DFT results

DFT-PBEsol run on Ga2AlAs3 (gallium aluminum arsenide) [No. 8] finished: density = 4.752 g/cm³, mean distance to the nearest neighbour = 2.451 Å, lattice constant a = 20.76 Å, lattice constant b = 4.000 Å, lattice constant c = 6.584 Å, β of the conventional cell = 90.01 °
DFT-PBEsol run on SnC [Fm-3m] finished: density = 8.133 g/cm³, mean distance to the nearest neighbour = 2.372 Å, lattice constant a = 4.744 Å, mean distance from the Sn site to its 6 nearest neighbours = 2.372 Å
DFT-PBE run on indium niobate (InNbO4) [No. 14] finished: density = 6.417 g/cm³, mean distance to the nearest neighbour = 2.015 Å, lattice constant a = 5.299 Å, lattice constant b = 5.081 Å, lattice constant c = 5.254 Å, β of the conventional cell = 96.29 °
DFT-PBEsol run on PbGe [P63mc] finished: density = 7.376 g/cm³, mean distance to the nearest neighbour = 2.731 Å, lattice constant a = 4.453 Å, lattice constant c = 7.338 Å, mean distance from the Pb site to its 4 nearest neighbours = 2.735 Å
DFT-PBE run on MnRu3 [Pmmm] finished: density = 11.15 g/cm³, mean distance to the nearest neighbour = 2.624 Å, lattice constant a = 2.675 Å, lattice constant b = 3.749 Å, lattice constant c = 5.319 Å, mean distance from the Ru site to its 8 nearest neighbours = 2.657 Å
DFT-PBE run on InAuP2 (indium gold phosphide) [No. 115] finished: density = 6.727 g/cm³, mean distance to the nearest neighbour = 2.470 Å, lattice constant a = 4.493 Å, lattice constant c = 4.571 Å, mean distance from the Au site to its 4 nearest neighbours = 2.408 Å
DFT-PBEsol run on Cu3Au-type Ag3Au finished: density = 12.95 g/cm³, mean distance to the nearest neighbour = 2.868 Å, lattice constant a = 4.057 Å, shortest distance from Au to another atom = 2.868 Å
DFT-PBEsol run on BaSrHf2O6 (barium strontium hafnium oxide) [No. 225] finished: density = 7.976 g/cm³, mean distance to the nearest neighbour = 2.237 Å, lattice constant a = 8.265 Å, mean distance from the Hf site to its 6 nearest neighbours = 2.066 Å
DFT-PBE run on iridium ditelluride (IrTe2) [No. 164] finished: density = 9.853 g/cm³, mean distance to the nearest neighbour = 2.670 Å, lattice constant a = 3.975 Å, lattice constant c = 5.510 Å, mean distance from the Ir site to its 6 nearest neighbours = 2.670 Å; vs measured: density = 10.3 g/cm³ (X-ray density), a = 3.93 Å (CdI2 type)
PBE+D3(BJ) run on Cd2AsBr [No. 156] finished: density = 5.082 g/cm³, mean distance to the nearest neighbour = 2.646 Å, lattice constant a = 4.476 Å, lattice constant c = 7.149 Å, mean distance from the Br site to its 4 nearest neighbours = 2.959 Å
rev-vdW-DF2 run on Zn3GeO4 [No. 8] finished: density = 5.274 g/cm³, mean distance to the nearest neighbour = 1.942 Å, lattice constant a = 5.616 Å, lattice constant b = 5.475 Å, lattice constant c = 6.984 Å, β of the conventional cell = 102.7 °
DFT-PBEsol run on MgBaRb2P2O8 [No. 164] finished: density = 4.487 g/cm³, mean distance to the nearest neighbour = 1.851 Å, lattice constant a = 5.509 Å, lattice constant c = 7.356 Å, mean distance from the Rb site to its first shell of neighbours = 2.663 Å